With r2SCAN, we obtain for Cr substituting for Ti in NiAs-type TiSe (P63/mmc) (1 in 18) (remark: doubtful) a total spin moment per cell of 0.951 μ_B.

Calculations on Mn replacing Cu (site 1 of 2) in Cu3PS4 (Pmn2_1) (1-in-12 replacement) with LDA yield a total spin moment per cell of 4 μ_B and a maximum spin magnetic moment on a single atom of 3.474 μ_B.

With r2SCAN, we obtain for Mo substituting for V in NiVO4 (Imma) (1 in 6) a total spin moment per cell of 7 μ_B and a maximum spin magnetic moment on a single atom of 1.217 μ_B.

Calculations on N replacing O (site 1 of 3) in V2O5 (Fdd2) (10% N-doped) with PBEsol yield a total spin moment per cell of 1 μ_B and a maximum spin magnetic moment on a single atom of 0.537 μ_B.

Calculations on Hg substituting for Ga in delafossite CuGaO2 (R-3m) (25% Hg) with r2SCAN+D3(BJ) (remark: doubtful: the moment doesn't fit the electron count, so bands are partly filled on this k-mesh) yield a total spin moment per cell of 0.781 μ_B and a maximum spin magnetic moment on a single atom of 0.132 μ_B.

Calculations on Pt substituting for Cu in 2H-CuAlO2 (P63/mmc) (1 in 8) with PBEsol (remark: doubtful) yield a total spin moment per cell of 0.250 μ_B and a maximum spin magnetic moment on a single atom of 0.064 μ_B.

With AM05, we obtain for Co replacing Ge in alpha-GeTe (R3m) (1-in-16 replacement) (remark: doubtful: the moment doesn't fit the electron count, so bands are partly filled on this k-mesh) a total spin moment per cell of 2.742 μ_B and a maximum spin magnetic moment on a single atom of 1.984 μ_B.

With rVV10, we obtain for As replacing Se (site 3 of 3) in ordered GeS0.5Se1.5 (Cm) (16.7% As-doped) a total spin moment per cell of 1 μ_B and a maximum spin magnetic moment on a single atom of 0.391 μ_B.

With PBEsol, we obtain for a neutral vacancy on the P sublattice (site 1 of 3) in ordered InP0.5Sb0.5 (Pm) (simulation box of 24 atoms) (remark: doubtful) a total spin moment per cell of 0.251 μ_B and a maximum spin magnetic moment on a single atom of 0.019 μ_B.

Calculations on K replacing Mo in powellite (CaMoO4) (1-in-8 replacement) with PBEsol+SOC yield a total spin moment per cell of 3 μ_B, a maximum spin magnetic moment on a single atom of 0.336 μ_B and a largest single-atom μ_orb (magnitude) of 0.002 μ_B.

Calculations on Au substituting for Zn (site 2 of 5) in MgZn5Te6 (P3m1) (1 in 15) with PBEsol+D3(BJ) (remark: doubtful) yield a total spin moment per cell of 0.000 μ_B and a maximum spin magnetic moment on a single atom of 0.000 μ_B.

With BLYP, we obtain for a neutral O interstitial in RbFeGaF6 (P312) (simulation box of 27 atoms) a total spin moment per cell of 14 μ_B and a maximum spin magnetic moment on a single atom of 3.969 μ_B.

With r2SCAN+D3(BJ), we obtain for V substituting for Zr in Ruddlesden-Popper Ba2ZrO4 (I4/mmm) (1 in 5) a total spin moment per cell of 1 μ_B and a maximum spin magnetic moment on a single atom of 0.835 μ_B.

Calculations on Zn substituting for Mn in SrMn2F6 (C2/m) (1 in 8) with PBEsol (remark: not the ground state) yield a total spin moment per cell of 35 μ_B and a maximum spin magnetic moment on a single atom of 4.279 μ_B.

With LDA, we obtain for Br substituting for O (2-fold site) in palmierite-type Ba3Nb2O8 (R-3m) (1 in 16) a total spin moment per cell of 1 μ_B and a maximum spin magnetic moment on a single atom of 0.610 μ_B.

With rVV10, we obtain for Se substituting for I in CaI2 (R-3m) (1 in 24) a total spin moment per cell of 1 μ_B.

With optB88-vdW, we obtain for a neutral vacancy on the Sc sublattice in ScCd3InO6 (R3m) (simulation box of 44 atoms) a total spin moment per cell of 2.998 μ_B and a maximum spin magnetic moment on a single atom of 0.259 μ_B.

Calculations on O replacing F in K5H4F (Immm) (1-in-5 replacement) with HLE16 yield a total spin moment per cell of 0.992 μ_B and a maximum spin magnetic moment on a single atom of 0.822 μ_B.

Calculations on Ge substituting for In (site 4 of 8) in In4P3As (P3m1) (1 in 24) with HSE06 (remark: doubtful: the k-mesh, or the interpolation on it, may be too coarse) yield a total spin moment per cell of 0.000 μ_B and a maximum spin magnetic moment on a single atom of 0.000 μ_B.

Calculations on As substituting for O (site 3 of 5) in monoclinic Gd2O3 (C2/m) (1 in 18) with TASK yield a total spin moment per cell of 85 μ_B and a maximum spin magnetic moment on a single atom of 6.775 μ_B.

With r2SCAN+rVV10, we obtain for a neutral vacancy on the P sublattice (site 7 of 8) in ordered In0.5Ga0.5P (R3m) (simulation box of 48 atoms) (remark: doubtful: the moment doesn't fit the electron count, so bands are partly filled on this k-mesh) a total spin moment per cell of 0.625 μ_B and a maximum spin magnetic moment on a single atom of 0.059 μ_B.

With HISS, we obtain for Sb replacing Te in CsAcTe2 (R-3m) (7.14% Sb-doped) a total spin moment per cell of 1 μ_B and a maximum spin magnetic moment on a single atom of 0.574 μ_B.

With r2SCAN+D4, we obtain for N replacing O in CaLa2O4 (Fd-3m) (1-in-32 replacement) a total spin moment per cell of 1 μ_B and a maximum spin magnetic moment on a single atom of 0.787 μ_B.

With AM05+SOC, we obtain for Ni replacing Mg in beta-Mg2Si (1-in-16 replacement) (remark: doubtful) a total spin moment per cell of 0.270 μ_B, a maximum spin magnetic moment on a single atom of 0.086 μ_B and a largest single-atom μ_orb (magnitude) of 0.005 μ_B.

Calculations on Bi replacing Pb in Na2CdPbO4 (P2/m) (1-in-4 replacement) with r2SCAN (remark: doubtful) yield a total spin moment per cell of 0.944 μ_B.

Calculations on a neutral Mg antisite on the Mn site (site 1 of 2) in MgMn2P2O8F2 (P1) (simulation box of 30 atoms) with EV93 yield a total spin moment per cell of 11 μ_B and a maximum spin magnetic moment on a single atom of 3.655 μ_B.

Calculations on Al substituting for Sn in SrLa2SnO6 (P21/c) (1 in 4) with PBEsol yield a total spin moment per cell of 1 μ_B and a maximum spin magnetic moment on a single atom of 0.187 μ_B.

Calculations on Ga replacing Hg in Hg2ZnS3 (C2) (12.5% Ga-doped) with HLE16 yield a total spin moment per cell of 0.998 μ_B and a maximum spin magnetic moment on a single atom of 0.302 μ_B.

Calculations on a neutral vacancy on the Al sublattice (site 1 of 2) in ScGa3Al2N6 (R3) (simulation box of 48 atoms) with SCAN+rVV10 yield a total spin moment per cell of 3 μ_B and a maximum spin magnetic moment on a single atom of 0.475 μ_B.

With N12, we obtain for a neutral vacancy on the Ga sublattice (next to 1 In and 3 S) in In4Ga4S3Se5 (P3m1) (simulation box of 48 atoms) (remark: doubtful: the moment doesn't fit the electron count, so bands are partly filled on this k-mesh) a total spin moment per cell of 0.618 μ_B and a maximum spin magnetic moment on a single atom of 0.041 μ_B.

Calculations on Co substituting for Ni (site 3 of 3) in PtNi3O6 (R3) (1 in 12) with AK13 yield a total spin moment per cell of 0.997 μ_B and a maximum spin magnetic moment on a single atom of 2.488 μ_B.

Calculations on S replacing Cl in a sheet of MnSn2O2Cl2 (1-in-10 replacement) with r2SCAN (remark: not the ground state) yield a total spin moment per cell of 24 μ_B and a maximum spin magnetic moment on a single atom of 4.315 μ_B.